At the RPBE//rev-vdW-DF2 level, the reaction Ru(cod)* → Ru* + cod* on Ru(0001) (cod: 1,5-cyclooctadiene) (remark: DFT didn't follow the whole path) shows a forward activation barrier from the adsorbed reactant of 1.55 eV.
According to optB88-vdW//rev-vdW-DF2, CHCHCC(C)O* → CCHCC(C)O* + H* on Ir(211) (remark: the same calculation in rev-vdW-DF2 missed its lab check) has a forward activation barrier from the adsorbed reactant of 0.93 eV.